| Compound | Space group | Theory | Remark | Result |
|---|---|---|---|---|
| Al₃Au₂Sr₂ | C2/m, monoclinic | DFT-r2SCAN | metallic, and in good metals electrons carry most of the heat | bulk modulus divided by modulus of rigidity 1.92; longitudinal speed of sound 4.01 km/s; shear sound velocity 2.23 km/s; Debye-averaged speed of sound 2.48 km/s; characteristic Debye temperature Θ 258 K; minimum lattice thermal conductivity 0.58 W/mK |
| RhCoFe₆ | Cmmm, orthorhombic | DFT-r2SCAN | - | hyperbolic bandwidth 0.00 eV; average imaginary part of the interband relative permittivity (800–2500 nm) 32 |
| VCrSi4 | P2 | DFT-r2SCAN | - | saturation magnetization 0.15 T; spin polarisation at the Fermi level -71 % |
| RuNiBa₂O₆ | Fm-3m, cubic | r2SCAN+U | - | Ba 5d partial density of states at the Fermi level per eV per Ba atom 0.10; Ni 3d partial density of states at the Fermi level per eV per Ni atom 0.073; Ru 4d partial density of states at the Fermi level per eV per Ru atom 2.44; O 2p partial density of states at the Fermi level per eV per O atom 0.65 |
| Fe₄NiMgO₈ | R3m, rhombohedral | r2SCAN+U | - | mean Bader effective charge QB of Mg 1.75 e; mean Bader effective charge QB of Ni 1.31 e; mean Bader effective charge QB of Fe 1.90 e; mean Bader effective charge QB of O -1.33 e |
| NbCuGeSi | P4/nmm | DFT-r2SCAN | - | Nb 4d partial density of states at the Fermi level per eV per Nb atom 0.58; Cu 3d partial density of states at the Fermi level per eV per Cu atom 0.031; Ge 4s partial density of states at the Fermi level per eV per Ge atom 0.005; Ge 4p partial density of states at the Fermi level per eV per Ge atom 0.075; Si 3p partial density of states at the Fermi level per eV per Si atom 0.045 |
| TlAu₄RbP₂ | I-4, tetragonal | r2SCAN+rVV10 | - | atomic volume 28.5 Å^3/atom |
| Pd₅Sr₆O₁₅ | C2, monoclinic | DFT-r2SCAN | - | dE_g/dP -0.2 meV/GPa; calculated slope of Eg versus the natural logarithm of volume 0.02 eV; calculated V(∂Eg^dir/∂V) 0.03 eV; bulk modulus (K) 96.6 GPa |
| Ag6Al | C2/m | DFT-r2SCAN | - | CIELAB lightness 94; a* value -2; b* (CIELAB color) 19; CIELAB chroma C* 19 |
| NbPd5 | R32 | DFT-r2SCAN | - | mean Bader effective charge QB of Nb 1.50 e; mean Bader effective charge QB of Pd -0.30 e |
| Mg₃Sc₂ | R-3m, rhombohedral | DFT-r2SCAN | - | atomic volume 23.8 Å^3/atom |
| CuPaP₂ | I4/mmm, tetragonal | DFT-r2SCAN | - | small-sphere absorption in water over the 400–700 nm range 11 μm²/μm³; small-sphere absorption in water over the 700–1350 nm range 5.0 μm²/μm³ |
| CuNaFr₂F₆ | Fm-3m, cubic | r2SCAN shifted to the HSE06 gap | - | n(0) 1.63; optical permittivity ε_opt 2.65; n(589 nm) 1.66; constringence 28; photon energy hν at the 1 per micron onset of direct absorption 3.87 eV; calculated absorption onset relative to the band gap 0.14 eV |
| Cd₄Te₃S | Pmm2, orthorhombic | r2SCAN+rVV10 | - | electron effective mass mn* (density of states) 0.11 m0; CB effective density of states at 300 K 8.6e+17 per cm³; energy separation to the next conduction band 1.72 eV; effective mass of holes 0.45 m0; density-of-states mass md* for holes 1.4 m0; VB effective density of states at 300 K 4.1e+19 per cm³ |
| Ba2Sr6Pt | Fm-3m | DFT-r2SCAN | - | bulk elastic modulus 12 GPa |
| Sn₄Cu₄YLa | P4mm, tetragonal | DFT-r2SCAN | - | N(EF) including spin-orbit coupling 0.32 per eV per atom |
| GdIn | Pmmm | DFT-r2SCAN | - | mean Bader effective charge QB of Gd 1.14 e; mean Bader effective charge QB of In -1.14 e |
| AlCs₄SbCl₁₂ | P4/mmm, tetragonal | DFT-HSE06 | - | calculated band gap 1.80 eV |
| AuRb₂Sb | Cmcm, orthorhombic | r2SCAN+rVV10 shifted to the HSE06 gap | - | n(0) 2.66; optical permittivity ε_opt 7.10; n(589 nm) 3.46; long-wavelength birefringence 0.539; birefringence at 589 nm 0.940; photon energy hν at the 1 per micron onset of direct absorption 2.08 eV |
| TlKSeO₄ | Cmcm, orthorhombic | DFT-r2SCAN | - | atomic volume 18.7 Å^3/atom |
| Sc2ZrPd5 | Pbam | DFT-r2SCAN | - | size of the Zr NMR quadrupolar coupling CQ 30.7 MHz; highest zero-field quadrupole resonance frequency of the Zr nuclei 8.72 MHz |
| SnGaNi₆ | P4/mmm, tetragonal | DFT-r2SCAN | - | N(EF) including spin-orbit coupling 0.43 per eV per atom |
| MnNa₂Se₂S | C2/m, monoclinic | DFT-r2SCAN | - | electric field gradient Vzz at S -8.35 ×10²¹ V/m²; EFG asymmetry parameter η at the S site 0.29; size of the S NMR quadrupolar coupling CQ 14.0 MHz; highest zero-field quadrupole resonance frequency of the S nuclei 7.10 MHz |
| Cu₂Bi₅Rb₃S₁₀ | Pnnm, orthorhombic | r2SCAN+rVV10 | - | bulk elastic modulus 38 GPa |